monoclinic Ag5LaBa2S6 (C2/m) (+2.4% biaxial strain in the (001) plane, other dimensions held) was studied in DFT (PBEsol), where its mh* (harmonic average over directions) equals 0.737 m_0, its strain energy equals 10.01 meV atom⁻¹ and its avg. in-plane stress (+ = tension) equals 2.809 GPa.
Within DFT (PBEsol), rhombohedral Sn3SiO8 (R-3) (-0.5% biaxial strain in the (0001) plane) is found to have a relative change in the (0001) interplanar spacing of 0.262 %.
Within hybrid DFT (HSE06), orthorhombic MoW2Se9 (Cmmm) is found to have a calculated band gap of 0.00 eV.
Within DFT (PBEsol), GaAl3N4 (P3m1) (+3% biaxial strain in the (0001) plane) is found to have a low-frequency dielectric constant of 9.7.